Crystal & System & Functional & Remark & Log10 of the uptake rate on Ru(0001) over that on Si3N4 (150 °C) & Log10 of the uptake rate on Ru(0001) over that on Si3N4 (250 °C) & Log10 of the uptake rate on Ru(0001) over that on Si3N4 (350 °C) \\
\hline
bare Ru(0001) vs. amorphous Si3N4 (4.3 nm⁻² NH2, 4.3 nm⁻² NH) & initial uptake of bis(ethylcyclopentadienyl)ruthenium after the inhibitor diethyl sulfide (100 Pa; a full layer wherever it stays), P_prec = 10 Pa & transition-state theory on r²SCAN+rVV10 (no better than guessing on published processes) & this method missed its lab check on sticking probabilities; first steps on ideal surfaces, not a film's selectivity; one patch of a glass that a learned potential made; the slab has a lower form; this approach missed its lab check on selectivity; uptake on Ru(0001) is rough; uptake on Si3N4 is rough & 13.7 & 11.0 & 9.3 \\